CoNi2Sr(11-20) [R-3m], film 8.0 angstroms in thickness by DFT-PBEsol → surface formation energy 1.52 J/m2
Cs2MnSnTe4 [P-1], Fe-for-Mn substitution (FeMn), substitution level 1/4 by DFT-r2SCAN → ΔE_sub 1.34 eV